Calculated properties

three-coordinate B bonded to three Si atoms in place of a dangling-bond C near the boundary between SiO2 and the ±(0001) faces of 4H-SiC, 0.9 Å into the 4H-SiC from its (000-1) carbon-face interface with SiO2 (interface 2) by HSE06 (remark: one site in one model) → spin-only total magnetic moment of the supercell, charge state 0 0.00 μB, minimum bond length at the B atom (B–Si bond), charge state 0 1.92 angstrom, atomic charge of B in the intrinsic atomic orbital basis, charge state 0 -0.55 e